Calculated properties

ordered WS1.25Se0.75 in P3m1, trigonal, ε_biax = -1% in the (0001) plane by PET-OMAD-S+D3(BJ) (machine-learned potential) => energy relative to the unstrained cell 3.320 meV/atom, mean in-plane stress, positive in tension -3.117 GPa
cubic Y2O3 in Ia-3, -1.5% biaxial strain in the (001) plane, other dimensions held by PET-OMat-S+D3(BJ) (machine-learned potential) => energy relative to the unstrained cell 6.899 meV/atom, mean in-plane stress, positive in tension -5.114 GPa
ordered Sc0.5In0.5N in R-3m, rhombohedral, ε_biax = -1.6% in the (0001) plane by PBEsol => energy relative to the unstrained cell 8.675 meV/atom, mean in-plane stress, positive in tension -7.522 GPa
Ni3ISn2N in R3m, -1.5% uniaxial strain along [1-100], other dimensions held by MACE-MPA-0 (machine-learned potential) => energy relative to the unstrained cell 0.864 meV/atom, uniaxial stress, positive in tension -1.079 GPa
ordered Sc0.5Ga0.25Al0.25N in P3m1, trigonal, ε_biax = -3% in the (0001) plane by PBEsol => energy relative to the unstrained cell 19.59 meV/atom, mean in-plane stress, positive in tension -8.780 GPa
Co10Pd5Ni in Pm, monoclinic, -1% axial strain in the [001] direction by EAM (force field) => energy relative to the unstrained cell 0.758 meV/atom, uniaxial stress, positive in tension -1.956 GPa
ordered Si0.5Ge0.5C7 in Imm2, orthorhombic, ε_biax = -0.75% in the (100) plane by GFN1-xTB (tight binding) => energy relative to the unstrained cell 2.228 meV/atom, mean in-plane stress, positive in tension -6.796 GPa
TiSiC2 in P3m1, trigonal, -0.5% axial strain in the [0001] direction by PBEsol => energy relative to the unstrained cell 0.110 meV/atom, uniaxial stress, positive in tension -0.556 GPa
NiCr2O4 in Fd-3m, cubic, ε_biax = +4.5% in the (001) plane by rigid-ion Morse (force field) => energy relative to the unstrained cell 27.74 meV/atom, mean in-plane stress, positive in tension 9.042 GPa
rock-salt TiN in Fm-3m, cubic, +3.6% [110]/[001] shear strain by MEAM (force field) => energy relative to the unstrained cell 5.812 meV/atom, shear stress 5.400 GPa
MgZn5O6 in P3m1, trigonal, ε_biax = -1.5% in the (10-10) plane by rigid-ion Morse (force field) => energy relative to the unstrained cell 2.385 meV/atom, mean in-plane stress, positive in tension -2.142 GPa
ordered WS0.25Se1.75 in Pm, monoclinic, ε_biax = +1% in the (001) plane by PET-OMAD-S+D3(BJ) (machine-learned potential) => energy relative to the unstrained cell 2.969 meV/atom, mean in-plane stress, positive in tension 2.542 GPa
ordered Hg0.375Zn0.625S in Pm, monoclinic, +2% axial strain in the [010] direction by Stillinger-Weber (force field) => energy relative to the unstrained cell 2.363 meV/atom, uniaxial stress, positive in tension 1.774 GPa
Pt2Ni2SiGe3 in Pm, +3% biaxial strain in the (010) plane, other dimensions held by SevenNet-0 (machine-learned potential) => energy relative to the unstrained cell 19.55 meV/atom, mean in-plane stress, positive in tension 5.069 GPa
wurtzite ZnO in P63mc, +1.5% biaxial strain in the (0001) plane by PW91 => energy relative to the unstrained cell 3.499 meV/atom, mean in-plane stress, positive in tension 3.151 GPa
GeSi4C4Sn in P3m1, +2% biaxial strain in the (10-10) plane, other dimensions held by r2SCAN (remark: doubtful) => energy relative to the unstrained cell 12.90 meV/atom
Ni3Au2Cd3 in Pmmm, orthorhombic, ε_biax = +1.6% in the (001) plane by PBE => energy relative to the unstrained cell 3.168 meV/atom, mean in-plane stress, positive in tension 1.897 GPa
NiCu4 in C2/m, monoclinic, +3% biaxial strain parallel to (001), zero out-of-plane strain by PET-OMAD-S (machine-learned potential) => energy relative to the unstrained cell 20.87 meV/atom, mean in-plane stress, positive in tension 9.311 GPa
Pd5In3 in Pbam, orthorhombic, ε_biax = -0.5% in the (010) plane by PET-OMat-S (machine-learned potential) => energy relative to the unstrained cell 0.495 meV/atom, mean in-plane stress, positive in tension -0.932 GPa
SnSi2 in Imm2, orthorhombic, +1.12% [010]/[001] shear strain by GFN1-xTB (tight binding) => energy relative to the unstrained cell 0.369 meV/atom, shear stress 0.417 GPa
Li5TaO5 in C2/m, monoclinic, +0.8% axial strain in the [100] direction by PBE => energy relative to the unstrained cell 0.188 meV/atom, uniaxial stress, positive in tension 1.121 GPa
CdHgSTe in R3m, +2.25% shear strain between [1-100] and [0001] by PBEsol => energy relative to the unstrained cell 0.533 meV/atom, shear stress 0.255 GPa
LaErPAs in R3m, rhombohedral, +1% axial strain in the [0001] direction by SevenNet-0 (machine-learned potential) => energy relative to the unstrained cell 0.588 meV/atom, uniaxial stress, positive in tension 0.737 GPa
Sb2Te3, two-dimensional structure, uniaxial strain of +4% in the sheet plane, transverse to the shortest primitive vector, no Poisson relaxation by PET-OMAD-S (machine-learned potential) => energy relative to the unstrained cell 2.771 meV/atom, uniaxial stress, positive in tension 0.467 N/m
ordered Ge0.75Si0.25O2 in R-3, rhombohedral, ε_biax = -2.4% in the (0001) plane by PBEsol => energy relative to the unstrained cell 19.94 meV/atom, mean in-plane stress, positive in tension -16.17 GPa
ordered Hf0.5Zr0.5O2 in Pmmn, orthorhombic, ε = +1.6% along [100], all other strain components zero by PBEsol => energy relative to the unstrained cell 2.991 meV/atom, uniaxial stress, positive in tension 5.895 GPa
ceria (CeO2) in Fm-3m, cubic, +2% biaxial strain parallel to (111), zero out-of-plane strain by PBEsol => energy relative to the unstrained cell 12.03 meV/atom, mean in-plane stress, positive in tension 7.547 GPa
ordered GaAs0.2Sb0.8 in Imm2, orthorhombic, +0.75% axial strain in the [100] direction by MACE-MPA-0 (machine-learned potential) => energy relative to the unstrained cell 0.337 meV/atom, uniaxial stress, positive in tension 0.503 GPa
PbSnS2, two-dimensional structure, biaxial strain ε∥ = +1.5% by PET-MAD-S 1.6 (machine-learned potential) => energy relative to the unstrained cell 2.637 meV/atom, mean in-plane stress, positive in tension 0.611 N/m
Cu6SeS5 in Cm, monoclinic, -2.4% biaxial strain parallel to (010), zero out-of-plane strain by r2SCAN (remark: doubtful) => energy relative to the unstrained cell 13.18 meV/atom
ordered AlAs0.5Sb0.5 in R3m, rhombohedral, +2% biaxial strain parallel to (11-20), zero out-of-plane strain by PBE => energy relative to the unstrained cell 8.603 meV/atom, mean in-plane stress, positive in tension 2.520 GPa
ZrNb2MoN4 in P2/m, -0.8% uniaxial strain along [010] by MACE-MPA-0 (machine-learned potential) => energy relative to the unstrained cell 0.869 meV/atom, uniaxial stress, positive in tension -3.138 GPa